Simulation summary

According to r2SCAN meta-GGA, Al₃InPt₄Y₂ (P4̄m2) has a Pt–Al nearest-neighbor distance of 2.42 Å, a Pt–In nearest-neighbor distance of 2.67 Å and an Y–Pt nearest-neighbor distance of 3.13 Å. According to r2SCAN+rVV10, CdLiK₂Cl₅ (Cmc2₁) has an electric field gradient (EFG) Vzz at lithium nuclei of 0.123 ×10²¹ V/m², an EFG asymmetry parameter η at the Li site of 0.61, a Li quadrupolar coupling magnitude of 0.119 MHz, a frequency of the uppermost Li NQR line of 0.063 MHz, an electric field gradient (EFG) Vzz at cadmium nuclei of -6.29 ×10²¹ V/m² and an EFG asymmetry parameter η at the Cd site of 0.66. According to r2SCAN meta-GGA, ZrV2P (Cmcm) has a ⟨ε2^inter⟩ (800–2500 nm) of 34. According to r2SCAN+rVV10, Bi₅La₈Se (I4̄) has an average Bader volume per La atom of 26.5 Å³, an average Bader volume per Bi atom of 42.9 Å³ and an average Bader volume per Se atom of 33.4 Å³.